First-principles data

## Si3P3H (space group Pnma)
r²SCAN results
B_0: 13 GPa